monoclinic (P21/c) Hf0.5Zr0.5O2 with Sc on 3.12% of the cation sites and F on 1.56% of the anion sites, stress-free, one quasi-random Zr16Hf15ScO63F cell by r2SCAN+rVV10 → effective coordination number of O 3.4, mean bond length of O 2.134 Å, effective coordination number of F 2.9, mean bond length of F 2.188 Å
HfO2 with the monoclinic P21/c structure and dual cation substitution by Ba (6.25%) and Nb (12.5%), zero stress, one Hf26Nb4Ba2O64 special quasirandom structure (SQS) by r2SCAN+rVV10 → effective coordination number of O 3.2, mean bond length of O 2.114 Å
polar orthorhombic (Pca21) HfO2 with Sr on 3.12% of the cation sites and W on 3.12% of the cation sites, stress-free, one quasi-random Hf30SrWO64 cell by r2SCAN+rVV10 → effective coordination number of O 3.3, mean bond length of O 2.122 Å
antipolar orthorhombic (Pbca) Hf0.75Zr0.25O2 with Ga on 6.25% of the cation sites and compensating vacancies on 1.56% of the O sites, stress-free, one quasi-random Hf23Zr7Ga2O63 cell by r2SCAN+rVV10 → effective coordination number of O 3.4, mean bond length of O 2.122 Å
(Sc,Mo)-codoped HfO2 in the non-polar Pbcn phase, with Sc on 6.25% and Mo on 3.12% of cation sites, zero stress, one Hf29Sc2MoO64 special quasirandom structure (SQS) by r2SCAN+rVV10 → effective coordination number of O 2.9, mean bond length of O 2.069 Å
polar orthorhombic HfO2 (space group Pca2_1) with 3.12% of the cations replaced by Mg and 6.25% by Nb, zero stress, one Hf29Nb2MgO64 special quasirandom structure (SQS) by r2SCAN+rVV10 → effective coordination number of O 3.4, mean bond length of O 2.122 Å
zinc blende Zn0.67Mg0.33O doped with Al on 12.5% of cation sites, charge-compensated by cation vacancies on 6.25% of cation sites, zero stress, one Zn23Mg16Al6O48 special quasirandom structure (SQS) by r2SCAN+rVV10 → effective coordination number of O 3.6, mean bond length of O 1.924 Å
Hf0.75Zr0.25O2:Ti (6.25 cat%) in the monoclinic P21/c phase, zero stress, one Hf23Zr7Ti2O64 special quasirandom structure (SQS) by r2SCAN+rVV10 → effective coordination number of O 3.4, mean bond length of O 2.121 Å
calcium-doped wurtzite Zn0.67Mg0.33O (16.7% of cation sites), zero stress, one Zn24Mg16Ca8O48 special quasirandom structure (SQS) by r2SCAN+rVV10 → effective coordination number of O 3.8, mean bond length of O 1.998 Å
antipolar o-ZrO2 (Pbca) with 6.25% of cation sites occupied by Al and 6.25% by Ta, epitaxially strained to the (001) plane of the polar phase at -2% biaxial strain, in its own lowest-energy orientation, single Zr28Al2Ta2O64 SQS by r2SCAN+rVV10 → effective coordination number of O 3.3, mean bond length of O 2.121 Å
Ba+Ta co-substituted HfO2 with the tetragonal P42/nmc structure (cation-site fractions: 3.12% Ba, 6.25% Ta), zero stress, one Hf29Ta2BaO64 special quasirandom structure (SQS) by r2SCAN+rVV10 (remark: the tetragonal cell is distorted, and is tetragonal only on average) → effective coordination number of O 3.3, mean bond length of O 2.130 Å
HfO2 with the monoclinic P21/c structure and dual cation substitution by Ca (6.25%) and Nb (12.5%), zero stress, one Hf26Nb4Ca2O64 special quasirandom structure (SQS) by r2SCAN+rVV10 → effective coordination number of O 3.3, mean bond length of O 2.116 Å
Hf0.5Zr0.5O2 (polar orthorhombic Pca2₁) doped with Mg on 3.12% of the cation sublattice and charge-balanced by vacancies on 1.56% of O sites, epitaxially strained to the (001) plane of the polar phase at +3% biaxial strain, in its own lowest-energy orientation, single Zr16Hf15MgO63 SQS by r2SCAN+rVV10 → effective coordination number of O 3.3, mean bond length of O 2.143 Å
antipolar o-ZrO2 (Pbca) with 3.12% of cation sites occupied by Si and 3.12% by Ce, zero stress, one Zr30SiCeO64 special quasirandom structure (SQS) by r2SCAN+rVV10 → effective coordination number of O 3.3, mean bond length of O 2.126 Å
antipolar o-HfO2 (Pbca) with 9.38% of cation sites occupied by Ga and 9.38% by V, zero stress, one Hf26Ga3V3O64 special quasirandom structure (SQS) by r2SCAN+rVV10 → effective coordination number of O 3.2, mean bond length of O 2.078 Å
Mg-doped m-Hf0.25Zr0.75O2 (P21/c), 6.25 cat% Mg, with 3.12% compensating O vacancies, zero stress, one Zr23Hf7Mg2O62 special quasirandom structure (SQS) by r2SCAN+rVV10 → effective coordination number of O 3.4, mean bond length of O 2.131 Å
zinc blende Zn0.67Mg0.33O doped with Sn on 4.17% of cation sites, charge-compensated by cation vacancies on 4.17% of cation sites, zero stress, one Zn28Mg16Sn2O48 special quasirandom structure (SQS) by r2SCAN+rVV10 → effective coordination number of O 3.8, mean bond length of O 1.964 Å
polar orthorhombic HfO2 (space group Pca2_1) with 3.12% of the cations replaced by Ba and 3.12% by W, zero stress, one Hf30BaWO64 special quasirandom structure (SQS) by r2SCAN+rVV10 → effective coordination number of O 3.3, mean bond length of O 2.122 Å